DFT results

HISS + one-dimensional multiphonon theory with HSE06 coupling predicts that the Ge-vacancy pair ($\mathrm{Ge_{Si}}$–$\mathrm{Va_{C}}$) in 4H-SiC (P6$_{3}$mc, No. 186) (Si_h–C_k site pair, total magnetization 1 μ_B (q = +1) and 0 μ_B (q = 0)) (remark: a lower electronic state was found; from an extrapolated curve; other routes probably dominate; such values missed their lab check badly, and real capture can be far faster) has an electron-capture cross section of the +1 charge state at 300 K, direct multiphonon process of 7.1e-18 cm².

rev-vdW-DF2 with HSE06 band edges gives interstitial Cu in MgZnO2 (Pmc21) (an ordered alloy, with the pure elements as reservoirs) (remark: a lower state may be missing; not checked against measurements) a formation energy ΔE$_{f}$ with the Fermi level at the center of the bandgap of 2.22 eV and a ground-state defect charge for E$_{F}$ − E$_{V}$ = E$_{g}$/2 of 1 e.

r²SCAN+rVV10 predicts that the reaction O-AlMe2* + glycol → O-AlMe(OCH2CH2OH)* + CH4 (co-reactant's ligand exchange; following O-H* + AlMe3 → O-AlMe2* + CH4; the grafted Al is bonded to one O and one OH of the surface) on α-cristobalite SiO$_{2}$(101) with a single-silanol surface concentration of 4.9 × 10¹⁴ cm⁻² (in-plane supercell area of 1.63 nm²) has a ZPVE correction to ΔE‡ referenced to the adsorbed reactants of -0.08 eV, a ZPE contribution to the barrier height measured from the separated reactants of -0.09 eV and a ΔZPE (separated reactants → separated products) of -0.04 eV.

r²SCAN+rVV10 gives the reaction Ti-O + H2 → Ti-H + H-O of one molecule with one Ti-O bond in a-SrTiO$_{3}$ (one site chosen for a low-lying TS, bond length 1.79 Å, attacked Ti neighbors: 5 O, leaving O neighbors: 1 Ti + 3 Sr, angles to the bond: 108°, 119°, 131°) (remark: a learned potential made the glass) a calculated E$_{g}$ (Γ point, unreacted cell without the molecule) of 3.48 eV and a calculated zone-centre energy gap of the cell before the neighbouring molecule reacts of 3.34 eV.

ωB97X-D3(BJ) predicts that the reactant complex (RC) of the silylation MoI$_{4}$(g) + SiH$_{2}$Cl$_{2}$(g) → Mo(SiHCl$_{2}$)I$_{3}$(g) + HI(g) (2S+1 = 3) has a H–I separation for the bond created by the reaction of 3.40 Å and a H–I Mayer BO (bond made in the reaction) of 0.00.

transition-state theory with Eckart tunneling on ωB97M-V//ωB97X-D3(BJ) predicts that the gas-phase oxidative addition Ir(C2H4)Cp + CH4 → IrH(C2H4)(CH3)Cp (remark: this method missed its lab check on rates; overstated, as the saddle lies below the reactants; may be far slower at low pressure) has a log10 of the per-collision reaction probability at 100 °C in the high-pressure limit of -0.5, a log10 of the per-collision reaction probability at 200 °C in the high-pressure limit of -1.2, a log10 of the per-collision reaction probability at 300 °C in the high-pressure limit of -1.6 and a log10 of the per-collision reaction probability at 400 °C in the high-pressure limit of -1.9.

r²SCAN with semicore states predicts that an O atom (bonded to 2 In and 1 Ga at 1.95 to 2.13 Å) in indium gallium oxide (amorphous, 2 In per 1 Ga) (quenched, defect-free, sample ID 7) (remark: such values missed their lab check; a learned potential made the glass) has a ¹⁷O QCC (C_Q) of 4.64 MHz.

HSE06 hybrid DFT predicts that the Mn-Li pair ($\mathrm{Mn_{Ga}}$–$\mathrm{Li_{i}}$) in GaN (lowest-energy configuration for each charge state) (remark: the pair may not be bound; not checked against measurements) has a (2+/+) level relative to the valence band maximum of 0.49 eV, a rate of change with pressure of E$_{T}$ − E$_{V}$ for the (+2/+1) level of 4 meV/GPa and a pressure derivative of the (+2/+1) level depth below the conduction-band minimum of 34 meV/GPa.